Crystal & System & Functional & Remark & Result \\
\hline
silanol-terminated SiO2 (α-cristobalite, (101) face) with 4.9 single ≡Si–OH sites per nm² & C atom (in C2H6NSi; bonded to 2 H, N and Si) of the adsorbed product of the step O-SiH(NMe2)2* → O-SiH(NMeCH2)* + HNMe2 (earlier: SiH(NMe2)3 binds at O-H and loses NMe2 as HNMe2), θ = 0.61 nm⁻² & PBEsol ΔSCF on r2SCAN+rVV10 geometries & not checked against measurements; the product may have lower forms & ΔEB(C 1s) relative to gas-phase 3DMAS (C bound to 3 H and N) -0.32 eV \\
Al(N(CH3)2)3Br adsorbed on Al-terminated Al3Ti(110) & - & RPBE//rev-vdW-DF2 & the same calculation in rev-vdW-DF2 missed its lab check & reaction energy of formation from solid aluminum and the gases HBr, CH4, NH3 and H2 4.79 eV \\